Computed values

Crystal & Space group & Case & Theory & Remark & Result \\
\hline
Ni$_2$Si & P-62m, no. 189 & - & HSE & doubtful: it relaxed to a cell whose proportions differ from the given one's by over 8% & N(E) within ~0.4 eV of E$_F$ 0.189 states/eV per atom \\
(100)-oriented Al$_2$Ba$_3$Ge$_2$ surface & Immm, no. 71 & 6.5 Å thick film & GGA-PBEsol & - & E$_{surf}$ 0.80 J m⁻² \\